First-principles data

| Compound | Space group | Method | Calculated band gap [eV] |
|---|---|---|---|
| Zn5TeSe4 | I-4 | G0W0 with spin-orbit coupling | 2.48 |